First-principles data

Q: What does r2SCAN+rVV10 give for Al1 Cu1 Hg2 Se4 [I-42m]?
A: The shear modulus G is 18 GPa and the modulus of elasticity is 50 GPa.

Task: estimate the r2SCAN meta-GGA result for O32 Sn3 Ti1 Zr12 [I-43m].
Answer: shear modulus G 50 GPa and modulus of elasticity 140 GPa

Q: What does r2SCAN meta-GGA give for Cd1 Ga1 Rh2 [P4/mmm]?
A: The shear modulus G is 77 GPa and the modulus of elasticity is 202 GPa.

Task: estimate the r2SCAN+rVV10 result for Au1 Cd11 Te16 Zn4 [I-42m].
Answer: shear modulus G 14 GPa and modulus of elasticity 37 GPa

Q: What does r2SCAN+rVV10 give for Cd1 S3 Zn2 [Cmc2_1]?
A: The shear modulus G is 27 GPa and the modulus of elasticity is 72 GPa.

Task: estimate the r2SCAN+rVV10 result for In2 P2 Sr1 [P6_3/mmc].
Answer: shear modulus G 38 GPa and modulus of elasticity 94 GPa

Task: estimate the r2SCAN meta-GGA result for Ga1 P1 Sc2 [Cmcm].
Answer: shear modulus G 52 GPa and modulus of elasticity 130 GPa

Task: estimate the r2SCAN meta-GGA result for Li1 Nd1 O8 S2 [P-1].
Answer: shear modulus G 25 GPa and modulus of elasticity 65 GPa

Task: estimate the r2SCAN meta-GGA result for Al5 Mn2 Sc1 [I4/mmm] (no spin).
Answer: shear modulus G 61.3 GPa and modulus of elasticity 156 GPa

Task: estimate the r2SCAN meta-GGA result for Tl2F3 [C2/m].
Answer: shear modulus G 8 GPa and modulus of elasticity 21 GPa

Q: What does r2SCAN meta-GGA give for Hg1 Mg2 Te3 [Cc]?
A: The shear modulus G is 14 GPa and the modulus of elasticity is 36 GPa.

Q: What does r2SCAN meta-GGA give for Ag2 Cd1 Mg1 [Fm-3m]?
A: The shear modulus G is 25 GPa and the modulus of elasticity is 69 GPa.